Calculated properties

Q: What does r2SCAN give for O vacancy in the vicinity of the a-InGa3Zn2O8/a-Al2O3 interface (5.2 Å into the amorphous Al2O3 from interface 1) (remark: one site in one model; one charge is only metastable; the same calculation in HSE06 missed its lab check)?
A: The Fermi level above the amorphous InGa3Zn2O8 VBM at which charge states +1 and 0 have equal formation energy is 2.81 eV.

Task: estimate the HISS result for substitutional W on an Ga site with added H near the amorphous HfO2/amorphous InGa3Zn2O8 interface (1.5 Å into the amorphous InGa3Zn2O8 from interface 1) (remark: one site in one model; one charge is only metastable; the glass itself may hold the carrier; includes a wider rearrangement of the stack; the same calculation in HSE06 missed its lab check).
Answer: Fermi level above the amorphous InGa3Zn2O8 VBM at which charge states +3 and +2 have equal formation energy 4.80 eV, Fermi level above the amorphous InGa3Zn2O8 VBM at which charge states +3 and +1 have equal formation energy 4.28 eV and Fermi level above the amorphous InGa3Zn2O8 VBM at which charge states +1 and 0 have equal formation energy 4.77 eV